DFT results

[RPBE ΔSCF on r2SCAN+rVV10 geometries] pristine platinum (111) substrate, N atom (bonded to 2 C and Hf, and to Pt of the surface; one of 2 alike) of intact adsorbed Hf(NMe2)4, coverage 0.94 per nm² (remark: not checked against measurements): BE(N 1s) + Φ(adsorbate-free surface) − BE(N 1s, N bonded to 2 C and Hf in Hf(NMe2)4 gas) = 0.63 eV
[HSE06 ΔSCF on r2SCAN+rVV10 geometries] clean AlN(101̄0) slab, N atom (in C8H24N4Ta; bonded to 2 C and Ta, and to Al of the surface; one of 2 alike) of reacted Ta(NMe2)5 (split into C8H24N4Ta (on Al and N) and C2H6N (on Al)), coverage 0.59 per nm² (remark: not checked against measurements; other products may be lower): nitrogen 1s core-level binding-energy shift relative to N bonded to 2 C and Ta in gaseous Ta[N(CH3)2]5, mean of 5 atoms of this kind = 1.31 eV
[PBEsol ΔSCF on HSE06 geometries] Si₄O₅N₂ film on the Si(001) substrate, N atom (bonded to 1 H at 1.03 Å and 3 Si at 1.79 to 1.90 Å; bonded to the added H; 0.5 Å into the amorphous Si4O5N2 from the interface) at a regular Si-Si bond with added 2 H (charge +2; 0.6 Å into the Si from the interface) in a stack (remark: atoms' shifts narrowly missed their lab check; one small model of the interface): N 1s binding energy shift relative to the average inside the defect-free amorphous Si₄O₅N₂ = 1.80 eV, initial-state contribution to the N 1s core-level shift relative to the mean line position inside defect-free amorphous Si₄O₅N₂ = 2.24 eV, screening contribution to the N 1s binding-energy shift with respect to the average inside the a-Si₄O₅N₂ without the defect = -0.44 eV
[r2SCAN ΔSCF on HSE06 geometries] SiO₂ on polar-face GaN, N atom (bonded to 4 Ga at 1.93 to 1.95 Å; 3.1 Å from the defect's centre; 1.4 Å into the GaN from the interface at the Ga face (0001) of GaN) at an N vacancy (charge +1; 3.9 Å into the GaN from the interface at the Ga face (0001) of GaN) in a stack (remark: atoms' shifts narrowly missed their lab check; one small model of the interface): N 1s core-level shift relative to the mean binding energy inside defect-free GaN = 0.26 eV
[r2SCAN ΔSCF] TiN(001)/a-HfO₂/TiN(001) stack, N atom (bonded to 3 Hf at 2.03 to 2.15 Å and 1 Ti at 2.14 Å; 0.1 Å from the defect's centre; 2.1 Å into the amorphous HfO2 from the electrode's outer plane) at an O vacancy (2.2 Å into the amorphous HfO2 from the electrode's outer plane) in a stack (remark: atoms' shifts narrowly missed their lab check; one small model of the interface; the stack has a lower, rebuilt form; includes a wider rearrangement of the stack; atoms move off their sites): change in the same atom's N 1s binding energy on introducing the defect = -0.18 eV
[r2SCAN ΔSCF on r2SCAN+rVV10 geometries] α-cristobalite SiO₂(101) surface with 4.9 single silanol groups per nm², N atom (in C8H17N2Ni; bonded to 2 C and Ni; accepting an H bond from O; one of 2 alike) of the adsorbed product of the step O-H* + Ni(iPr-amd)2 → O-Ni(iPr-amd)* + HiPr-amd (iPr-amd = N,N'-diisopropylacetamidinato), coverage 0.61 per nm² (remark: not checked against measurements; the product may have lower forms): N 1s binding energy shift relative to N bonded to 3 H in gas-phase NH₃ = -1.88 eV, initial-state part of BE(N 1s) − BE(1s of N bonded to 3 H in NH₃ gas) = 1.10 eV, screening term in ΔEB(N 1s) relative to N bound to 3 H in NH₃(g) = -2.98 eV
[HSE06 ΔSCF on r2SCAN+rVV10 geometries] amorphous HfO2 with 6.7 OH per nm², N atom (bonded to 2 C and Hf) of intact adsorbed HfCp(NMe2)3, coverage 0.84 per nm² (remark: not checked against measurements; one small patch, and a learned potential made the glass; at best metastable, as a reacted form is lower; a bond of the surface opens): N 1s CLS referenced to N bonded to 2 C and Hf in free CpHf(NMe2)3, average of 3 like atoms = -0.62 eV
[PBEsol ΔSCF on r2SCAN geometries] 4H-SiC in P63mc, Ge on Si's site next to N on C's site, 4H polytype, charge +1, on the Si site with 4 C at 1.89 to 1.90 Å and the C site with 4 Si at 1.88 to 1.90 Å, atom: N with 3 Si at 1.88 to 1.89 Å and 1 Ge at 2.03 Å, part of the defect (remark: such values missed their lab check): N 1s core-level binding energy shift relative to substitutional N on the C site in charge state +1 = -0.12 eV